crystal	space group	system	theory	remark	lattice thermal conductivity at 300 K (with only the defect's mass change) [W/(m K)]	lattice thermal conductivity at 300 K (with only the defect's force-constant change) [W/(m K)]
wurtzite ZnO	P63mc	substitutional lead impurity at the zinc site (PbZn), neutral, 1e20 defects/cm³, averaged over directions	PBEsol (partly with r2SCAN force constants) + T-matrix and Boltzmann transport	the same calculation in r2SCAN missed its lab check	28.8	28.9